First-principles data

Q: What does DFT-r2SCAN give for rhombohedral BiRh$_3$Ba$_2$ (R$\bar{3}$m, #166)?
A: The crystal density is 9.62 g/cm3, the energy relative to competing phases is 178 meV per atom, the atomization energy per atom is 4.14 eV/atom and the N(E$_F$) is 0.48 per eV per atom.

Q: What does DFT-PBEsol give for tetragonal TiYGe (P4/nmm, #129)?
A: The crystal density is 5.70 g/cm3 and the N(E$_F$) is 0.99 per eV per atom.

Task: estimate the DFT-r2SCAN result for monoclinic Al$_3$CsO$_5$ (C2/c, #15).
Answer: crystal density 3.30 g/cm3, energy relative to competing phases 93 meV per atom and atomization energy per atom 5.83 eV/atom

Q: What does DFT-r2SCAN give for NpHf4C5 (I4/mmm)?
A: The crystal density is 12.87 g/cm3, the energy relative to competing phases is 47 meV per atom, the atomization energy per atom is 7.67 eV/atom and the N(E$_F$) is 0.23 per eV per atom.

Q: What does DFT-r2SCAN give for PrMgPdZn₃ (R3m)?
A: The crystal density is 7.12 g/cm3, the energy relative to competing phases is 48 meV per atom and the N(E$_F$) is 0.44 per eV per atom.

Q: What does DFT-r2SCAN give for tetragonal NiLi$_3$H$_3$ (P4/mmm, #123)?
A: The crystal density is 2.35 g/cm3, the energy relative to competing phases is 71 meV per atom, the atomization energy per atom is 2.67 eV/atom and the N(E$_F$) is 0.08 per eV per atom.

Q: What does DFT-r2SCAN give for LiMgSb (P63mc)?
A: The crystal density is 3.47 g/cm3, the energy relative to competing phases is 77 meV per atom and the atomization energy per atom is 2.57 eV/atom.

Q: What does DFT-r2SCAN give for cubic Sn$_8$P$_7$S (Fm$\bar{3}$m, #225)?
A: The crystal density is 5.72 g/cm3, the energy relative to competing phases is 53 meV per atom and the N(E$_F$) is 0.27 per eV per atom.

Task: estimate the r2SCAN+rVV10 result for orthorhombic Mo$_3$C$_2$ (Immm, #71).
Answer: crystal density 8.96 g/cm3, energy relative to competing phases 103 meV per atom, atomization energy per atom 6.74 eV/atom and N(E$_F$) 0.58 per eV per atom

Q: What does r2SCAN+D4 give for triclinic AlCdCl$_4$ (P$\bar{1}$, #2)?
A: The crystal density is 2.83 g/cm3 and the energy relative to competing phases is 0 meV per atom.

Q: What does r2SCAN+rVV10 give for orthorhombic SnIn$_2$CdTe$_4$ (I222, #23)?
A: The crystal density is 6.68 g/cm3, the energy relative to competing phases is 124 meV per atom, the atomization energy per atom is 2.81 eV/atom and the N(E$_F$) is 0.06 per eV per atom.

Q: What does DFT-r2SCAN give for K2NaVO4 (P21/m)?
A: The crystal density is 2.78 g/cm3, the energy relative to competing phases is -12 meV per atom and the atomization energy per atom is 4.73 eV/atom.

Task: estimate the DFT-r2SCAN result for monoclinic Nb$_3$ScO$_6$ (Cm, #8).
Answer: crystal density 5.68 g/cm3 and atomization energy per atom 6.77 eV/atom

Task: estimate the DFT-r2SCAN result for tetragonal BeCuLi$_2$P$_2$ (P$\bar{4}$m2, #115).
Answer: crystal density 3.05 g/cm3, energy relative to competing phases 34 meV per atom, atomization energy per atom 3.48 eV/atom and N(E$_F$) 0.17 per eV per atom

Task: estimate the r2SCAN+rVV10 result for LaBi3S6 (P21/c).
Answer: crystal density 6.38 g/cm3, energy relative to competing phases 13 meV per atom and atomization energy per atom 4.00 eV/atom

Task: estimate the DFT-PBE result for orthorhombic ReScB$_2$ (Pnma, #62).
Answer: crystal density 9.09 g/cm3, energy relative to competing phases -13 meV per atom, atomization energy per atom 6.77 eV/atom and N(E$_F$) 0.14 per eV per atom

Q: What does r2SCAN+rVV10 give for rhombohedral KCaI$_3$ (potassium calcium iodide) (R3c, #161)?
A: The crystal density is 3.57 g/cm3 and the atomization energy per atom is 3.26 eV/atom.
Experimentally, KCaI3 (Cmcm) has a density of 3.81 g/cm³.

Q: What does r2SCAN+rVV10 give for tetragonal Bi$_4$CuCa$_2$Li (P$\bar{4}$m2, #115)?
A: The crystal density is 7.90 g/cm3, the energy relative to competing phases is 82 meV per atom, the atomization energy per atom is 3.07 eV/atom and the N(E$_F$) is 0.42 per eV per atom.

Q: What does DFT-r2SCAN give for orthorhombic GaVO$_4$ (gallium vanadate) (Cmcm, #63)?
A: The crystal density is 4.46 g/cm3, the energy relative to competing phases is -15 meV per atom and the atomization energy per atom is 5.48 eV/atom.

Q: What does r2SCAN+D4 give for tetragonal TiBr$_2$F$_2$ (I4/mmm, #139)?
A: The crystal density is 3.56 g/cm3 and the energy relative to competing phases is 24 meV per atom.

Q: What does r2SCAN+rVV10 give for cubic OsSr$_2$H$_6$ (Fm$\bar{3}$m, #225)?
A: The crystal density is 5.67 g/cm3, the energy relative to competing phases is -184 meV per atom and the atomization energy per atom is 3.62 eV/atom.

Task: estimate the DFT-r2SCAN result for pyrite-type germanium dioxide.
Answer: crystal density 6.72 g/cm3, energy relative to competing phases 238 meV per atom and atomization energy per atom 4.77 eV/atom
When GeO2 (amorphous, glass) is measured, the density is 3.65 g/cm³. When GeO2 (tetragonal, P42/mnm) is measured, the cohesive energy is 4.9919 eV per atom (0 K).

Task: estimate the DFT-r2SCAN result for TaO2F (P3121).
Answer: crystal density 6.44 g/cm3, energy relative to competing phases -41 meV per atom and atomization energy per atom 6.91 eV/atom

Task: estimate the r2SCAN+rVV10 result for orthorhombic InRbSiS$_4$ (I222, #23).
Answer: crystal density 3.00 g/cm3 and atomization energy per atom 3.96 eV/atom